Ag2InGa3 (space group R-3m, #166)
functional: DFT-r2SCAN
real part ε1 of the complex permittivity for 633 nm light: -34
Im(ε) at 633 nm: 23

GaZr4N3 (space group P63/mmc, #194)
functional: DFT-r2SCAN
bulk modulus B0: 194 GPa

MgV4O10 (space group Amm2, #38)
functional: r2SCAN+U shifted to the HSE06 gap
index of refraction for a-polarized light (589 nm): 2.07
index of refraction along b at a wavelength of 589 nm: 1.99
refractive index for 589 nm light polarised parallel to the c-axis: 2.12

NaLi2PSe4 (space group I-42m, #121)
functional: r2SCAN+SOC
spin-orbit split-off energy: 0.21 eV
valence-band spin-splitting energy: 14 meV
spin-splitting parameter α of the valence band: 0.24 eV Å
conduction-band spin splitting: 0.00 meV

BiScV2O8 (space group P-3m1)
functional: DFT-r2SCAN
C11: 157 GPa
C12: 89.8 GPa
C13: 73.3 GPa
C33: 170 GPa
C44: 24.8 GPa
C14: 8.5 GPa

Cs2RbI3 (space group P-3m1, #164)
functional: r2SCAN+rVV10
⟨V_Bader⟩(Cs): 42.2 Å^3
⟨V_Bader⟩(Rb): 31.3 Å^3
⟨V_Bader⟩(I): 64.3 Å^3

FeRuRh2 (space group P4/mmm, #123)
functional: DFT-r2SCAN
Vzz at the Fe nucleus: -2.26 ×10²¹ V/m²
asymmetry parameter η of the Fe EFG tensor: 0.00
Vzz at the Ru nucleus: -1.75 ×10²¹ V/m²
asymmetry parameter η of the Ru EFG tensor: 0.00
absolute value of the nuclear quadrupole coupling constant of ruthenium: 19.5 MHz
highest-frequency Ru NQR line: 5.84 MHz

Ta3Mn2Ru (space group P4/mmm, #123)
functional: DFT-r2SCAN
absorptive part of the interband relative permittivity at 0.5 eV: 48
absorptive part of the interband relative permittivity at 0.75 eV: 28
absorptive part of the interband relative permittivity at 1 eV: 19
absorptive part of the interband relative permittivity at 1.25 eV: 18
absorptive part of the interband relative permittivity at 1.5 eV: 21
absorptive part of the interband relative permittivity at 2 eV: 30